DFT results

When NbAu2 [#191] (under an applied pressure of 12 GPa) is calculated with LDA, the lowest optical phonon at the zone centre (negative if imaginary) is 44.28 cm⁻¹.

When InAl4P2Sb3 [#160] (under an applied pressure of 4 GPa) is calculated with r2SCAN, the lowest optical phonon at the zone centre (negative if imaginary) is 36.69 cm⁻¹.